DFT results

| formula | space group | theory | remark | result | lab value |
|---|---|---|---|---|---|
| Mn2GeO4 | Pbam | r²SCAN+U shifted to the HSE06 gap | - | calculated onset above band gap 1.30 eV; onset of direct absorption at 10 per μm 5.19 eV; direct absorption at 589 nm 0.00 per μm; efficiency of an ideal solar cell 0.5 μm thick by direct absorption 1.4 % | - |
| Ba2Mg(OH)6 | P21/c | r²SCAN shifted to the HSE06 gap | - | refractive index at long wavelengths 1.69; electronic permittivity 2.86; refractive index at 589 nm 1.71; birefringence at long wavelengths 0.017; birefringence at 589 nm 0.017; Abbe number 59 | - |
| CaCuPuS3 | Cmcm | r2SCAN meta-GGA | - | field gradient Vzz (Ca) -1.72 ×10²¹ V/m²; field gradient's asymmetry (Ca) 0.62; quadrupole coupling size (Ca) 1.70 MHz; highest NQR line (Ca) 0.349 MHz; field gradient Vzz (Cu) 1.03 ×10²¹ V/m²; field gradient's asymmetry (Cu) 0.91 | - |
| YIr4Sn6 | I-42m | r2SCAN meta-GGA | - | elastic constant (C11) 235 GPa; elastic constant (C12) 83.1 GPa; elastic constant (C13) 87.8 GPa; elastic constant (C33) 252 GPa; elastic constant (C44) 60.2 GPa; elastic constant (C66) 39.2 GPa | - |
| Sr2Pd3AsP2 | Immm | r2SCAN meta-GGA | - | shear modulus 44.7 GPa; Young's modulus 116 GPa; Poisson ratio 0.30; density 6.63 g/cm³; hydrostatic bulk modulus 92.9 GPa; universal anisotropy index 0.10 | - |
| Y6RhP2S3 | C2/m | r2SCAN meta-GGA | - | mean interband ε2 from 800 to 2500 nm 19 | - |
| PbLaPaO2 | I4mm | r2SCAN meta-GGA | - | states at the Fermi level 0.72 per eV per atom | - |
| Zn2FeTa2O8 | C2/c | r²SCAN+U | - | energy of formation -2.5 eV/atom | - |
| Mn2NiSb6 | P-31m | r2SCAN meta-GGA | - | electrons per atom (filled shells, Mn 3d) 5.6; band centre from the Fermi level (filled shells, Mn 3d) -3.00 eV; electrons per atom (filled shells, Ni 3d) 8.9; band centre from the Fermi level (filled shells, Ni 3d) -2.21 eV; electrons per atom (filled shells, Sb 5s) 1.8; band centre from the Fermi level (filled shells, Sb 5s) -9.33 eV | - |
| Ti6CoNi2 | Amm2 | r2SCAN meta-GGA | - | energy of formation -0.2 eV/atom | - |
| BaMnSbF | P4/nmm | r²SCAN+rVV10 | - | electrons per atom (filled shells, Sb 5p) 4.5; band centre from the valence band top (filled shells, Sb 5p) -2.04 eV; electrons per atom (filled shells, F 2p) 5.7; band centre from the valence band top (filled shells, F 2p) -5.79 eV | - |
| Zr2Mn3Ni | R-3m | r2SCAN meta-GGA | - | volume 16 Å³/atom | - |
| RbPb2Nb3O10 | P4/mmm | r²SCAN with spin–orbit coupling | - | r2SCAN gap with the coupling 1.82 eV | band gap 2.6 eV |
| Sr2Zn3 | Immm | r2SCAN meta-GGA | - | volume 26 Å³/atom | - |
| LaYRh2 | Amm2 | r2SCAN meta-GGA | metallic, and in good metals electrons carry most of the heat | bulk over shear modulus 3.71; longitudinal sound speed 3.91 km/s; transverse sound speed 1.74 km/s; mean sound speed 1.96 km/s; Debye temperature 208 K; minimum lattice thermal conductivity 0.52 W/(m K) | - |
| SrLaPdPt | Amm2 | r2SCAN meta-GGA | - | resistivity times mean free path along worst axis 21.1 ×10⁻¹⁶ Ω m² | - |